Computed values

compound & symmetry & system & theory & remark & result \\
\hline
ZrTa2WC4 & I-4m2 & (100) surface, 8.9 Å film & PET-MAD-S 1.6 (machine-learned potential) & - & γ$_{surf}$ 1.27 J/m^2 \\
Cu2ZrSTe2 & P-1 & neutral Zr-on-Cu antisite (next to 1 Cu, 2 S, 2 Te and 2 Zr), 24-atom cell & DFT-PBEsol & doubtful & total spin magnetic moment of the cell 0.094 Bohr magnetons; maximum atom-resolved spin moment 0.018 Bohr magnetons \\